DFT results

## V (vanadium) in Im3̄m, cubic, in tension along [111], other stresses relaxed
DFT (r2SCAN) results
interatomic distance for the most elongated V–V neighbor pair under 20% tensile strain: 3.099 Å
interatomic distance for the most elongated V–V neighbor pair under 22.5% tensile strain: 3.164 Å
interatomic distance for the most elongated V–V neighbor pair under 25% tensile strain: 3.229 Å

## 4H-SiC in P63mc, Cl on C's site next to Ti on Si's site, 4H polytype, charge +2, spin 1/2, on the quasi-cubic site of C and the quasi-cubic site of Si, about Cs symmetry, nucleus: Si with 4 C at 1.85 to 1.94 Å, 2.67 Å from the atom with the most spin, mean of 2 alike
hybrid DFT (HSE06) results
remark: the isotropic part lacks core polarization
Fermi-contact hyperfine coupling a for silicon-29: -19.5 MHz
anisotropic ²⁹Si hyperfine constant b (A∥ = a + 2b): -0.92 MHz

## Ruddlesden-Popper Sr5Ti4O13 with 1 La for Sr and 1 Na for Sr in 2 formula units, lowest arrangement found, stress-free, space group C2, the ideal Ruddlesden-Popper cell's axes a ≤ b, single domain at 0 K and fixed strain
DFT (LDA) results
remark: the same calculation in r2SCAN+rVV10 missed its lab check; a very soft mode makes the permittivity uncertain along one axis; functionals disagree on whether it's polar; the cell is polar, so this may be a frozen ferroelectric's response; its symmetry isn't settled
⟨εs⟩: 125
a-axis static dielectric constant: 151
static κ along the b axis: 195
static relative permittivity along the c axis: 27.7

## zircon-type ZrSiO₄, H interstitial defect complexed with a Zr vacancy (Hᵢ–V_Zr), charge -3, C1 symmetry, local vibrational mode: the only one, mainly a stretch of O-H
DFT (r2SCAN) results
harmonic frequency shift on replacing the defect's hydrogen with deuterium: -968.0 cm^-1
harmonic frequency ratio r = ω(H)/ω(D) for deuterium substitution of the defect's hydrogen: 1.372
¹⁶O → ¹⁸O isotope shift of the harmonic frequency for an O atom 0.97 Å from the defect H atom: -12.0 cm^-1

## Mo₃Si (trimolybdenum silicide) in Pm3̄n, cubic, vacancy-mediated migration of Hf, on Mo's site, paired with a vacancy of Mo
PBEsol on r2SCAN geometries results
remark: not checked against measurements; activation energies built on it missed their lab check
barrier to long-range 3D migration: 3.60 eV
energy of the highest solute–vacancy exchange transition state above the lowest-energy solute–vacancy pair: 3.60 eV

## Ti monomer on Rh(110)
transition-state theory on r2SCAN+rVV10 with PBEsol's prefactor results
remark: this method missed its lab check on barriers; the adatom is metastable, as it's lower once it enters or rearranges the surface; the slab's magnetism may be an artefact; only a scale, as the barrier is under 3 kT
adatom hop rate per path along the easy diffusion direction at 25 °C: 1.7e+11 s⁻¹
adatom hop rate per path along the easy diffusion direction at 100 °C: 2.7e+11 s⁻¹
adatom hop rate per path along the easy diffusion direction at 250 °C: 4.4e+11 s⁻¹
adatom hop rate per path along the easy diffusion direction at 400 °C: 5.9e+11 s⁻¹

## hydroxylated monoclinic HfO2(001), with 7.6 bridging OH per nm², band of the O-H stretch of weakly hydrogen-bonded OH bonded to two Hf (one mode per cell) at the reacting site before the step O-H* + (O)2HfCl2* → (O)3HfCl* + HCl (earlier: HfCl4 binds at O-H and loses Cl as HCl, then the grafted group loses Cl as HCl to another O-H; one surface proton had also moved), 1.1 nm² cell
r2SCAN+rVV10 results
remark: such values missed their lab check in r2SCAN+rVV10
wave number (harmonic): 3789 cm^-1
harmonic wavenumber with deuterium substituted for hydrogen: 2759 cm^-1

## α-cristobalite SiO2(101) with 4.9 single silanols per nm², band of the rock of CH3 bonded to Si (mixed with the antisymmetric Si-C stretch of CH3 bonded to Si; the 3rd highest in wavenumber of 3 such; 2 modes per cell) at the reacting site before the step O-SiMe3* + AlMe2(OiPr) → O-AlMe(OiPr)* + SiMe4 (earlier: SiMe3(NMe2) binds at O-H and loses NMe2 as HNMe2), 1.6 nm² cell
rev-vdW-DF2 results
remark: not checked against measurements
per-cell infrared absorption intensity for light polarized normal to the surface: 0.5 km/mol

## saddle point for breaking the Zn-S bond of the Zn(OH)(H₂O)₂-SH cluster (ZnS model) by the OH⁻ anion in water, 3 further explicit waters, etchant at 1 mol/L, hydrolysis; at this point: Zn-O forms and Zn-S breaks
ωB97M-V/SMD//B3LYP-D4 results
Zn-S WBO (bond to leaving group): 0.07
central Zn atomic charge (IAO): 1.52 e
IAO partial charge of the leaving sulfur atom: -0.83 e
Wiberg bond index of the forming Zn–O bond: 0.09

## bare Pd(111), C atom (bonded to H, 2 C and Hf; one of 5 alike) of intact adsorbed HfCp(NMe2)3, coverage 0.95 per nm²
r2SCAN on r2SCAN+rVV10 geometries results
remark: the hole is probably overscreened in this small cell; a charge-transfer final state, so the main line may lie higher
atoms-in-molecules (AIM) charge on C with the core vacancy present and its charge counted: -1.29 e
increase in the adsorbate's Bader electron population with the core hole (an overestimate of the charge transfer): 0.79

## Ru (ruthenium) in P6₃/mmc, hexagonal, bromine atoms randomly occupying ruthenium lattice sites, 3.1 per 100 lattice sites
DFT (PBEsol) results
RMS atomic displacement from lattice sites: 0.06 Å
largest principal strain against the perfect crystal at equal volume, in any cell, uncertain by up to 2 points: 0.1 %

## amorphous In-Zn oxide (In:Zn = 2:1), In atom (bonded to 6 O; 3.60 Å from the defect) at interstitial H (charge -1; as H on metal; nearest metals In at 1.9 Å, In at 1.9 Å, In at 2.5 Å, In at 3.1 Å and In at 3.4 Å)
DFT (r2SCAN) results
remark: such values missed their lab check, which had only other elements; a learned potential made the glass; the structure isn't a minimum in HSE06; usually not the lowest form at this charge; includes a lasting rearrangement of the glass; the sign means little, as η is near 1
¹¹⁵In nuclear quadrupole coupling constant (C_Q): 157 MHz
asymmetry ηQ of the quadrupole coupling tensor: 1

## Co(0001) clean surface, reaction F* + H* → HF (ligand's removal by adsorbed hydrogen; following HF → F* + H*), 0.84 nm² cell
r2SCAN+rVV10 results
ZPE correction to Ea: -0.11 eV
zero-point vibrational contribution to the energy of reaction to the separated products: 0.01 eV

## zinc-blende gallium phosphide, H interstitial defect complexed with a P vacancy (Hᵢ–V_P), charge -1, spin 1/2, about Cs symmetry, nucleus: Ga with 4 P at 2.36 to 2.37 Å, 3.96 Å from the atom with the most spin, mean of 2 alike
hybrid DFT (HSE06) results
remark: the isotropic part lacks core polarization
smallest-magnitude principal value of the ⁶⁹Ga hyperfine tensor: 92.2 MHz
gallium-69 hyperfine parameter along the principal axis of second-strongest coupling: 93.8 MHz
⁶⁹Ga principal hyperfine coupling constant (largest in magnitude): 108 MHz

## Ga-doped m-ZrO₂ (P21/c), 6.25 cat% Ga, with 1.56% compensating O vacancies, clamped to the polar phase's (001) plane at -1% biaxial strain, in its own lowest orientation, one quasi-random Zr30Ga2O63 cell
HSE06 on r2SCAN+rVV10 geometries results
remark: not checked against measurements
HOMO offset relative to the polar Pca2_1 film, with levels aligned at the anions: -0.10 eV
CBM position referenced to the CBM of the polar Pca21 film, using anion alignment: -0.07 eV

## Fe at the Σ5 (310)[001] symmetric tilt grain boundary in fcc Cu, substituting on the most compressed Cu site, one solute atom per 0.81 nm²
DFT (r2SCAN) results
remark: this method missed its lab check
E_seg vs. substitutional solute in bulk Cu (E_seg < 0: segregation favored): 0.17 eV